formula, case, functional, remark, "Ga 1s binding energy shift in the initial-state approximation, relative to the Ga mean in the pristine film [eV]", defect-induced initial-state shift in the Ga 1s binding energy of the same atom [eV]
non-crystalline InGaZnO4, "Ga atom (bonded to 4 O; 3.20 Å from the defect) at an O vacancy holding one H (charge -1; as H on metal; the missing O was bonded to 3 In and 1 Zn; nearest metals Zn at 1.6 Å, In at 2.0 Å, In at 2.3 Å, In at 2.5 Å and Ga at 3.6 Å)", r²SCAN, "not checked against measurements; a learned potential made the glass; metals trap two of the electrons, and in HSE06 such forms are almost never as stable as charge +1; without the cell's charged background, about 0.2 eV higher per unit of positive charge; with the core hole its sign may differ", -0.35, -0.25